First-principles data

At the r²SCAN level, Be2Si2BiAs3 in #5 shows a harmonic mean of the directional hole effective masses of 0.202 m0 and a median energy of optical transitions of 4.226 eV. At the GGA-PBEsol level, Y2Co5P2 in P4/mmm (+3% biaxial strain in the (001) plane, other dimensions held) shows a total magnetic moment per atom of 0.1 μB/atom. According to r²SCAN, HfHgGa2 in P4/mmm has a lowest optical-branch frequency at the BZ center (negative for an imaginary mode) of 69.66 cm^-1. According to r²SCAN, Sc3Pd2Cu in #164 has a computed bandgap of 0.0 eV.